amorphous InGaZnO4 of low density (5.53 g/cm³), In atom (with a share of the trapped electrons; neighbours O at 2.16, 2.22, 2.23 and 2.26 Å; nearest metal Zn at 2.95 Å; 2.74 Å from the defect) at interstitial H (charge -1; as a hydroxyl; nearest metals In at 2.6 Å, In at 2.7 Å, In at 2.9 Å, Ga at 3.1 Å and In at 3.3 Å) by LAK ΔSCF on r2SCAN geometries (remark: not checked against measurements; a learned potential made the glass; metals trap two of the electrons, and in HSE06 such forms are almost never as stable as charge +1; without the cell's charged background, about 0.2 eV higher per unit of positive charge) → In 3d BE shift vs. mean In BE of the defect-free film -0.35 eV